Computed values

breaking of the silicon-silicon bond in Si(OH)₃-SiH₂OH (a molecular model of silicon) by the OH⁻ ion in water, microsolvated by 3 extra waters, 1 mol/L etchant, associative route | PBE0-D3(BJ)/SMD//B3LYP-D4 (remark: this method missed its lab check) | Gibbs free energy barrier at 25 °C (largest rise from the reactants or any preceding minimum) 53.1 kJ mol⁻¹ | log10 k (Eyring, per bond, k in s⁻¹, 25 °C, 1 M etchant) 3.5
tantalum [#229], carbon interstitial at an edge dislocation with Burgers vector b = 1/2⟨111⟩, Burgers vector b = 1/2⟨111⟩, ξ = ⟨112⟩, glide on (110), linear defect density of 1 per 8.0 Å | DFT-PBEsol | nearest-neighbor distance of C at the dislocation core 2.13 Å | net charge of C at the dislocation core from Löwdin population analysis -0.66 e | separation between the most favourable binding site and the centre of the dislocation core 2.3 Å | percentage excess in Voronoi volume at its preferred site in the pristine core 3.1 %
bare W(110), reaction Hf(NMe2)4 → C8H23HfN4* + H* (by C-H scission; Hf(NMe2)4 = tetrakis(dimethylamido)hafnium) at a full inhibitor layer of 3-hexyne (bound by hexyne → C6H9* + ½ H2; 3.4 per nm²), less one molecule per cell,, 1.48 nm² cell, gas at 10 Pa | transition-state theory on rev-vdW-DF2//r2SCAN+rVV10 (remark: not checked against measurements; assumes that the H is carried off; with estimated vibrations) | log10 of the site-normalised net rate (s⁻¹) at 150 °C, parallel reactions not considered -6.3 | log10 of the site-normalised net rate (s⁻¹) at 250 °C, parallel reactions not considered -6.4 | log10 of the site-normalised net rate (s⁻¹) at 350 °C, parallel reactions not considered -6.4
reaction Hf(OH)₂(g) + e⁻ → Hf(OH)⁺(g) + OH(g) + 2e⁻ | PBE0-D3(BJ)//ωB97X-D3(BJ) (remark: not checked against measurements) | thermochemical reaction threshold ΔE(0 K) 11.88 eV